Calculated properties

When LaMg8Ni4 (I4/mmm) is calculated with r2SCAN, the nearest-neighbour Ni–Ni distance is 2.69 Å, the shortest Mg–Ni bond length is 2.70 Å and the shortest La–Mg bond length is 3.16 Å.

We ran r2SCAN on Ba3Pt3Ga (C2/m) and found that its shortest Pt–Ga bond length is 2.49 Å, its nearest-neighbour Pt–Pt distance is 2.87 Å and its shortest Ba–Pt bond length is 3.15 Å.

We ran r2SCAN on YScSi2 (Amm2) and found that its nearest-neighbour Si–Si distance is 2.46 Å, its shortest Sc–Si bond length is 2.86 Å and its shortest Y–Si bond length is 2.87 Å.

We ran r2SCAN+rVV10 on V2WSe2S4 (P3m1) and found that its shortest V–S bond length is 2.37 Å and its shortest W–Se bond length is 2.52 Å.

When Pt2Ag3Au4 (C2/m) is calculated with r2SCAN, the shortest Pt–Au bond length is 2.80 Å, the shortest Pt–Ag bond length is 2.82 Å and the nearest-neighbour Ag–Ag distance is 2.83 Å.

When Y5SnSi2 (I4/mcm) is calculated with r2SCAN, the shortest Y–Si bond length is 2.91 Å and the shortest Y–Sn bond length is 3.29 Å.

We ran r2SCAN+rVV10 on Rb2NaLuCl6 (Fm-3m) and found that its shortest Lu–Cl bond length is 2.56 Å, its shortest Na–Cl bond length is 2.66 Å and its shortest Rb–Cl bond length is 3.69 Å.

When C14H9ClF2O2S (P-1) is calculated with r2SCAN+rVV10, the shortest C–H bond length is 1.08 Å, the nearest-neighbour C–C distance is 1.33 Å, the shortest C–F bond length is 1.35 Å, the shortest O–S bond length is 1.44 Å and the shortest C–Cl bond length is 1.73 Å.

We ran r2SCAN+rVV10 on C10H16N6NiO6 (P21/c) and found that its shortest Ni–N bond length is 2.01 Å.

When Ac2MnSbS6 (P21/c) is calculated with r2SCAN, the shortest Mn–S bond length is 2.46 Å, the shortest Sb–S bond length is 2.60 Å and the shortest Ac–S bond length is 3.00 Å.

When SrPdAl (Pnma) is calculated with r2SCAN, the shortest Pd–Al bond length is 2.58 Å and the shortest Sr–Pd bond length is 3.12 Å.

When Nd5Bi3 (P63/mcm) is calculated with r2SCAN+rVV10, the shortest Nd–Bi bond length is 3.20 Å and the nearest-neighbour Nd–Nd distance is 3.27 Å.

We ran r2SCAN on ZrNi4Pt (F-43m) and found that its nearest-neighbour Ni–Ni distance is 2.36 Å, its shortest Ni–Pt bond length is 2.79 Å and its shortest Zr–Ni bond length is 2.79 Å.

When Ti4ZnPN2 (P-6m2) is calculated with r2SCAN, the shortest Ti–N bond length is 2.07 Å, the shortest Ti–P bond length is 2.47 Å and the shortest Ti–Zn bond length is 2.81 Å.

When BaGeO2S (Cmcm) is calculated with r2SCAN, the shortest Ge–O bond length is 1.87 Å, the shortest Ge–S bond length is 2.22 Å and the shortest Ba–O bond length is 2.85 Å.

When KEuFeH6 (F-43m) is calculated with r2SCAN, the shortest Fe–H bond length is 1.60 Å, the shortest Eu–H bond length is 2.65 Å and the shortest K–H bond length is 2.65 Å.